Simulation summary

- cubic yttrium(III) oxide (Ia-3), Al substitutional on Y next to an O-site vacancy (Al(Y)–V(O)), charge state +1, C1 symmetry: PBEsol at r²SCAN's lattice mean separation of the defect's aluminum atom from 4 neighbouring oxygen atoms 1.878 Å